compound	space group	case	method	remark	net spin moment [μB/atom]
NiPSe3	C2/m, #12	+3.6% biaxial strain parallel to (001), zero out-of-plane strain	DFT (LDA)	not the ground state	0.24
Co2Ni3Ag	P4/mmm, #123	-	DFT (r2SCAN)	-	1.00
Ce6IrO12	R-3, #148	-	hybrid DFT (HSE06)	-	0.16
Co2PtNi2	C2/m	-	hybrid DFT (HSE06)	-	1.26